Task: estimate the GGA-PBE result for Cs3Rb3O2Br2 (Fmmm) (-1.5% biaxial strain in the (001) plane).
Answer: electron band mass 0.33 m_e

Task: estimate the GGA-PBE result for high tridymite (silicon dioxide) (-2% biaxial strain in the (11-20) plane).
Answer: electron band mass 0.59 m_e
Measurements on SiO2 (amorphous) find an electron mass of 0.5 m_e (film, tunnelling effective mass, thermally grown thin oxide, Fowler-Nordheim tunnelling).

Q: What does GGA-PBE give for InGa2N3 (Cm) (+2% biaxial strain in the (100) plane, other dimensions held)?
A: The electron band mass is 0.06 m_e.

Task: estimate the AM05 result for Ba2YTaF12 (C222, no. 21) (remark: doubtful).
Answer: electron band mass 7.10 m_e

Q: What does GGA-PBEsol give for Al4P3As (Cm) (remark: doubtful)?
A: The electron band mass is 0.31 m_e.

Task: estimate the optB88-vdW result for SrH2 (strontium hydride) (Pnma, no. 62) (on the lattice of BaH2).
Answer: electron band mass 0.67 m_e

Q: What does GGA-PBE give for ScCu2InO4 (P-3m1, no. 164) (+2% uniaxial strain along [1-100], other dimensions held)?
A: The electron band mass is 0.48 m_e.

Q: What does GGA-PBE give for half-Heusler ZrCoBi?
A: The electron band mass is 1.67 m_e.